DFT results

According to r2SCAN on PBEsol geometries, Zn randomly substituted for Ru in RuAl (Pm-3m) (12% of Ru sites, equivalent to 6.1 per 100 total lattice sites) has a g(EF), electronic density of states per atom at the Fermi level of 0.54 states/(eV atom).

According to PBEsol on rescaled r2SCAN geometries, a freestanding 1.12 nm (111) film of OsAl (Pm-3m) (13 atomic planes thick, aluminum outermost on each side) has a g(EF), electronic density of states per atom at the Fermi level of 0.812 states/(eV atom).

According to PBEsol, Ga randomly substituted for Mo in Mo (Im-3m) (c = 12.0/100 per lattice site) has a g(EF), electronic density of states per atom at the Fermi level of 0.60 states/(eV atom).

At the LDA on PBEsol geometries level, Sb randomly substituted for Cu in Cu (Fm-3m) (c = 2.9/100 per lattice site) shows a g(EF), electronic density of states per atom at the Fermi level of 0.29 states/(eV atom).

At the r2SCAN on PBEsol geometries level, Ru randomly substituted for Ni in NiSi (Pnma) (12% of Ni sites, equivalent to 6.2 per 100 total lattice sites) (remark: a cell changed shape, which a film might not allow) shows a g(EF), electronic density of states per atom at the Fermi level of 0.26 states/(eV atom).

According to LDA on PBEsol geometries, antisite mixing between the sublattices of Al3Zr (Pm-3m) (long-range order parameter S = 0.00, with 1 fully ordered and 0 fully disordered) (remark: the lattice partly rebuilt itself on relaxing; a cell changed shape, which a film might not allow) has a g(EF), electronic density of states per atom at the Fermi level of 0.49 states/(eV atom) and a ΔE per atom with respect to the ideal crystal of 0.250 eV atom⁻¹.

According to PBEsol + non-self-consistent spin-orbit coupling on rescaled r2SCAN geometries, a freestanding 1.49 nm (11-20) film of Al3Ir (P6_3/mmc) (7-atomic-layer-thick film) has a g(EF), electronic density of states per atom at the Fermi level of 0.201 states/(eV atom).

At the r2SCAN on PBEsol geometries level, randomly placed Re atoms on Ti sites in TiSi2 (Fddd) (2.9 per 100 lattice sites, or 9% of the Ti sites) shows a g(EF), electronic density of states per atom at the Fermi level of 0.26 states/(eV atom).